{"compound": "Ru(0001), with a quarter layer of O in hcp hollows (2×2) versus methylated amorphous SiO2 (a model of SiOCH), with 2.8 Si-CH3 and 1.4 OH per nm²", "system": "initial uptake of tricarbonyl(2,3-dimethylbutadiene)ruthenium with no inhibitor, precursor at 10 Pa", "method": "transition-state theory on optB88-vdW//r2SCAN+rVV10 (no better than guessing on published processes)", "remark": "r2SCAN+rVV10 missed its lab check on sticking probabilities; first steps on ideal surfaces, not a film's selectivity; one patch of a glass that a learned potential made; the slab may have a lower form; this approach missed its lab check on selectivity; uptake on O-covered Ru may be too high; uptake on SiOCH may be too low", "log10 of the uptake rate on O-covered Ru over that on SiOCH (150 °C)": 10.5}
{"compound": "substitutional Br impurity at a lattice site 3.0 Å beneath the (100) surface of Mo", "method": "rev-vdW-DF2", "height of the bromine atom over the uppermost atoms of the pristine surface [Å]": -3.25, "Br displacement from the ideal lattice site [Å]": 0.23, "Br–Mo nearest-neighbour distance [Å]": 2.61, "Bader effective charge of Br [e]": -0.62, "largest shift in a host atom's position [Å]": 0.37}
{"compound": "gaseous Si(OtBu)2", "system": "name: bis(tert-butoxo)silicon", "method": "ωB97X-D3(BJ)", "zero-point energy correction [eV]": 6.925}
{"compound": "the aqueous half-reaction [MoO3Cl2(H2O)]²⁻ + H⁺ + e⁻ ⇌ [MoO2Cl2(OH)]²⁻ + H2O", "method": "ωB97M-V/SMD//B3LYP-D4 with no outer waters", "remark": "this method missed its lab check; the method's mean absolute error on like measurements is 0.49 V", "standard reduction potential on the SHE scale [V]": 0.26}
{"compound": "breaking of the Si-Ge bond in a cluster model of SiGe, Si(GeH3)F2-GeH3, on reaction with HF in the aqueous phase", "system": "3 further explicit waters, etchant at 1 mol/L, associative path", "method": "ωB97M-V/SMD//B3LYP-D4", "remark": "this method missed its lab check", "electronic energy of the pre-reaction complex with respect to the separated reactants [kJ/mol]": -27.7, "ΔE_elec of TS1 (Si–F formation, H transfer) vs. separated reactants [kJ/mol]": -19.9, "electronic energy change from the separated reactants to the first intermediate (adduct) [kJ/mol]": -39.4, "electronic energy of TS2 (Si-Ge bond cleavage) relative to the separated reactants [kJ/mol]": 11.5, "E_elec rel. to isolated reactants (2nd intermediate, bond broken, new group on centre) [kJ/mol]": 7.5, "TS3 electronic energy relative to the sum of the isolated reactant energies (2-fold H transfer) [kJ/mol]": 8.2}
{"compound": "V2B3", "space_group": "Cmcm", "method": "LAK", "remark": "not checked against measurements", "ρλ along the a axis at constant λ [×10⁻¹⁶ Ω m²]": 10.3, "resistivity–mean free path product for transport along b, constant-λ approximation [×10⁻¹⁶ Ω m²]": 12.9, "(ρ₀λ)_c, constant mean free path [×10⁻¹⁶ Ω m²]": 8.14, "directionally averaged resistivity–mean free path product, constant-λ approximation [×10⁻¹⁶ Ω m²]": 10.1}
{"compound": "amorphous Ta2O5", "system": "reaction Ta-O + NH3 → Ta-NH2 + H-O of one molecule with one Ta-O bond, at one 2.02 Å bond picked as typical, with the attacked Ta bonded to 6 O, and the leaving O to 2 Ta at an angle of 167° to the bond", "method": "transition-state theory on r2SCAN+rVV10", "remark": "not checked against measurements; a learned potential made the glass; other bonds change too; the search is unsure in glasses with a metal; rough, as the saddle's unstable mode wasn't resolved; the attacked bond doesn't fully break; a higher saddle may lie on the way; no tunnelling or back reaction", "decadic logarithm of the rate in s⁻¹, normalised per bond, with the dissolved molecules in equilibrium with 1 bar of gas at 400 °C": -8.9, "decadic logarithm of the rate in s⁻¹, normalised per bond, with the dissolved molecules in equilibrium with 1 bar of gas at 900 °C": -3.1}
{"compound": "gaseous IrMe(CO)4", "system": "name: tetracarbonyl(methyl)iridium", "method": "ωB97X-D3(BJ)", "zero-point energy correction [eV]": 1.913}